Simulation summary

amorphous HfO$_{2}$ film surface with an areal OH density of 6.7/nm², reaction O-[C4H12NSi]* + Hf(NEtMe)4 → O-Hf(NEtMe)3* + [C4H12NSi]NEtMe (Hf(NEtMe)4 = tetrakis(ethylmethylamido)hafnium) at a full inhibitor layer of bis(dimethylamino)dimethylsilane (bound by SiMe2(NMe2)2 + H* → SiC4H12N* + C2H7N; 1.7 per nm²), 1.19 nm² cell, gas at 10 Pa
functional: transition-state theory on rev-vdW-DF2//r2SCAN+rVV10
remark: not checked against measurements; a higher saddle may lie on the way; from a constrained structure, not a true saddle; one patch of a glass that a learned potential made; other bonds change too; the true top may be higher; with estimated vibrations
log10(net TOF / s⁻¹) at 150 °C, without competing reactions: -19.0
log10(net TOF / s⁻¹) at 250 °C, without competing reactions: -16.5
log10(net TOF / s⁻¹) at 350 °C, without competing reactions: -14.7

pristine (100) surface of TiN, reaction GaMe3 → GaMe2* + Me* (GaMe3 = trimethylgallium) at a full inhibitor layer of butanethiol (bound by BuSH → C4H9S* + ½ H2; 5.6 per nm²), 1.78 nm² cell
functional: rev-vdW-DF2//r2SCAN+rVV10
remark: not checked against measurements; from a constrained structure, not a true saddle; the inhibitors move aside, over an unknown barrier; the reference layer relaxed to a lower form
transition-state energy relative to the separated reactants: 3.38 eV
inhibitor-induced shift in transition-state energy (inhibited minus uninhibited surface, each at its best site): 3.31 eV

SiOCH model surface of methylated a-SiO$_{2}$ (2.8 Si-CH$_{3}$/nm², 1.4 OH/nm²), reaction O-H* + Co(iPr-amd)2 → O-Co(iPr-amd)* + HiPr-amd (Co(iPr-amd)2 = bis(N,N'-diisopropylacetamidinato)cobalt) at a full inhibitor layer of (dimethylamino)trimethylsilane (bound by SiMe3(NMe2) + H* → SiC3H9* + C2H7N; 0.7 per nm²), 1.45 nm² cell
functional: optB88-vdW//r2SCAN+rVV10
remark: not checked against measurements; its electronic state is in doubt; one patch of a glass that a learned potential made; the slab may have a lower form
ΔE, separated reactants → adsorbed products: -1.40 eV